K$_{2}$ThRu$_{4}$Si$_{2}$P$_{2}$ in I4/mmm, tetragonal
functional: r2SCAN+rVV10
cell volume per atom: 23.3 Å³ per atom

titanium niobium oxide in P-1, triclinic
functional: r²SCAN
cell volume per atom: 13.3 Å³ per atom

KIn$_{3}$Te$_{5}$ in P2$_{1}$3, cubic
functional: r2SCAN+rVV10
cell volume per atom: 35.9 Å³ per atom

LaPd$_{2}$ in P-62m, hexagonal
functional: r²SCAN
cell volume per atom: 21.5 Å³ per atom

KGaSi$_{2}$Te$_{6}$ in I4/mcm, tetragonal
functional: GGA-PBEsol
cell volume per atom: 34.6 Å³ per atom

V$_{4}$Ni$_{12}$Cu$_{3}$Zn in P4mm, tetragonal
functional: r²SCAN
cell volume per atom: 11.1 Å³ per atom

Th$_{3}$Ni$_{4}$Sb$_{4}$ in I-42m, tetragonal
functional: r²SCAN
cell volume per atom: 24.5 Å³ per atom

Cs$_{2}$K$_{2}$MgIn$_{2}$As$_{4}$ in Pccm, orthorhombic
functional: r²SCAN
cell volume per atom: 33.8 Å³ per atom

Ba2Sr2In2N in I41/amd
functional: r2SCAN+rVV10
cell volume per atom: 31.5 Å³ per atom

CaMgGaTaO$_{6}$ in Pc, monoclinic
functional: r²SCAN
cell volume per atom: 10.8 Å³ per atom

Hg2CdZnS4 in I-42m
functional: r²SCAN
cell volume per atom: 24.1 Å³ per atom

GaAlSiO$_{5}$ in Pnma, orthorhombic
functional: r²SCAN
cell volume per atom: 10.7 Å³ per atom

Ba$_{3}$Si$_{6}$O$_{12}$N$_{2}$ in Cm, monoclinic
functional: r²SCAN
cell volume per atom: 14.7 Å³ per atom

LaLuTeO6 in P212121
functional: r²SCAN
cell volume per atom: 14.0 Å³ per atom

BaCoN in Pnma, orthorhombic
functional: r²SCAN
cell volume per atom: 20.3 Å³ per atom

CaTi2O5 in P1
functional: HSE
cell volume per atom: 11.2 Å³ per atom

SmCuPb in P6$_{3}$mc, hexagonal
functional: r²SCAN
cell volume per atom: 23.3 Å³ per atom

Cs15Ca16CrI16Br32 in Fmm2
functional: r2SCAN0
cell volume per atom: 39.7 Å³ per atom

potassium metatitanate in Cmcm, orthorhombic
functional: r²SCAN
cell volume per atom: 15.8 Å³ per atom

Sr2PaN3 in C2/m
functional: r2SCAN+rVV10
cell volume per atom: 17.2 Å³ per atom

MgZn$_{2}$Be$_{2}$Te$_{5}$ in C2, monoclinic
functional: r²SCAN
cell volume per atom: 27.0 Å³ per atom

GaZr$_{4}$Sn$_{3}$Te$_{2}$Se$_{2}$ in Pm, monoclinic
functional: r²SCAN
cell volume per atom: 22.9 Å³ per atom

YbAl$_{2}$Se$_{4}$ in Cccm, orthorhombic
functional: r2SCAN+rVV10
cell volume per atom: 24.5 Å³ per atom

Zn16Sn15TeO48 in R3
functional: r2SCANh
cell volume per atom: 11.3 Å³ per atom

Ge$_{4}$TeSe$_{3}$ in R3m, rhombohedral
functional: r2SCANh
cell volume per atom: 26.6 Å³ per atom

Y$_{2}$ThGeSi$_{4}$ in Amm2, orthorhombic
functional: HSE
cell volume per atom: 20.7 Å³ per atom

NiMo$_{2}$O$_{7}$ in P-1, triclinic
functional: r2SCAN+U+rVV10
cell volume per atom: 13.5 Å³ per atom

MgGaAlTe$_{2}$Se$_{2}$ in C2, monoclinic
functional: r2SCAN+rVV10
cell volume per atom: 28.6 Å³ per atom

YSiBO$_{5}$ in P2$_{1}$/c, monoclinic
functional: r²SCAN
cell volume per atom: 10.5 Å³ per atom

TiNbN$_{2}$ in P6$_{3}$/mmc, hexagonal
functional: r²SCAN
cell volume per atom: 10.1 Å³ per atom

MoSi2O7 in Cccm
functional: r2SCAN+U
cell volume per atom: 16.1 Å³ per atom

Ag$_{4}$Zn$_{4}$Sn$_{3}$O$_{12}$ in R3m, rhombohedral
functional: r²SCAN
cell volume per atom: 13.7 Å³ per atom